{"compound": "Al5P2As2Sb", "space_group": "I-4m2, no. 119", "method": "SOGGA", "hole mass (harmonic mean over directions) [m_e]": 0.382}
{"compound": "ZnSrAsH", "space_group": "P3m1, no. 156", "method": "MGGAC", "hole mass (harmonic mean over directions) [m_e]": 0.548}
{"compound": "ZnCaSi2N4", "space_group": "I-4, no. 82", "method": "GLLB-SC", "remark": "doubtful", "hole mass (harmonic mean over directions) [m_e]": 3.761}
{"compound": "NbYO4", "space_group": "Cmcm, no. 63", "method": "DFT (PBEsol)", "remark": "doubtful", "hole mass (harmonic mean over directions) [m_e]": 2.139}
{"compound": "Au2AgTeSe3Cl", "space_group": "Cm, no. 8", "method": "AK13", "hole mass (harmonic mean over directions) [m_e]": 0.638}
{"compound": "Rb2H4SeSI2", "space_group": "Pmm2, no. 25", "method": "r2SCAN meta-GGA", "hole mass (harmonic mean over directions) [m_e]": 1.100, "highest zone-centre vibration of the computed cell [cm⁻¹]": 2536, "energy of mixing from RbH2SeI and RbH2SI in the Pmma structure [meV/atom]": 0.027}
{"compound": "SnCaCl4", "space_group": "C2/m, no. 12", "method": "rVV10", "remark": "doubtful", "hole mass (harmonic mean over directions) [m_e]": 1.076}
{"compound": "AlIrOsZr", "space_group": "F-43m, no. 216", "method": "DFT (PBEsol)", "hole mass (harmonic mean over directions) [m_e]": 0.133, "shear modulus (Hill average) [GPa]": 120.1, "Young's modulus (Hill average) [GPa]": 308.3, "elastic constant C11 [GPa]": 393.4, "elastic constant C12 [GPa]": 159.7}
{"compound": "MgZrRhAl", "space_group": "F-43m", "method": "TASK", "hole mass (harmonic mean over directions) [m_e]": 0.784}
{"compound": "GaYSi2O7", "space_group": "C2, no. 5", "method": "DFT-LDA", "remark": "doubtful", "hole mass (harmonic mean over directions) [m_e]": 1.776}
{"compound": "KRb4H5", "space_group": "R-3m, no. 166", "method": "r2SCAN+D3(BJ)", "remark": "doubtful", "hole mass (harmonic mean over directions) [m_e]": 1.024}
{"compound": "HgCsRbTe", "space_group": "F-43m, no. 216", "method": "AM05", "hole mass (harmonic mean over directions) [m_e]": 0.911, "shear modulus (Hill average) [GPa]": 7.51, "Young's modulus (Hill average) [GPa]": 19.30, "elastic constant C11 [GPa]": 20.39, "elastic constant C12 [GPa]": 12.31}
{"compound": "B6PAs3Sb2", "space_group": "P3m1, no. 156", "method": "r2SCAN meta-GGA", "hole mass (harmonic mean over directions) [m_e]": 0.299}
{"compound": "Sc3Ga5N8", "space_group": "P3m1, no. 156", "method": "DFT (PBEsol)", "hole mass (harmonic mean over directions) [m_e]": 0.651}
{"compound": "La2H2ClI3", "space_group": "P3m1, no. 156", "method": "r2SCAN+D3(BJ)", "hole mass (harmonic mean over directions) [m_e]": 1.850}
{"compound": "GaIrNbLi", "space_group": "F-43m, no. 216", "method": "DFT (PBEsol)", "hole mass (harmonic mean over directions) [m_e]": 0.237, "shear modulus (Hill average) [GPa]": 88.19, "Young's modulus (Hill average) [GPa]": 228.4, "elastic constant C11 [GPa]": 250.7, "elastic constant C12 [GPa]": 153.5}
{"compound": "Na3PSe3S", "space_group": "R3m, no. 160", "method": "r2SCAN meta-GGA", "hole mass (harmonic mean over directions) [m_e]": 0.763}
{"compound": "Cu2SnS3", "space_group": "Cmc21", "expt.": "Cu2SnS3 (phase not stated): hole mass 1.8 m_e", "method": "HSE06 hybrid DFT", "hole mass (harmonic mean over directions) [m_e]": 0.448}
{"compound": "Al2Ga3InN6", "space_group": "P3m1, no. 156", "method": "OFR2", "hole mass (harmonic mean over directions) [m_e]": 0.627}
{"compound": "AgYSrS2Se", "space_group": "Cmcm, no. 63", "method": "r2SCAN meta-GGA", "hole mass (harmonic mean over directions) [m_e]": 0.600}
{"compound": "Li2BiSbTe4", "space_group": "P2/m", "method": "DFT (PBEsol)", "hole mass (harmonic mean over directions) [m_e]": 0.691, "shear modulus (Hill average) [GPa]": 21.15, "Young's modulus (Hill average) [GPa]": 52.71, "Poisson's ratio (Hill average)": 0.246, "longitudinal speed of sound in a polycrystal [km/s]": 3.144}
{"compound": "Zr3HfCl8", "space_group": "R3m, no. 160", "method": "rVV10", "hole mass (harmonic mean over directions) [m_e]": 0.654, "shear modulus (Hill average) [GPa]": 23.63, "Young's modulus (Hill average) [GPa]": 59.37, "elastic constant C11 [GPa]": 133.3, "elastic constant C12 [GPa]": 25.24, "elastic constant C13 [GPa]": 14.39}
{"compound": "Bi3SbSe2Te4", "space_group": "R3m, no. 160", "method": "DFT-LDA", "hole mass (harmonic mean over directions) [m_e]": 0.296}
{"compound": "ZnCaAsH", "space_group": "R-3m, no. 166", "method": "r2SCAN meta-GGA", "hole mass (harmonic mean over directions) [m_e]": 0.243}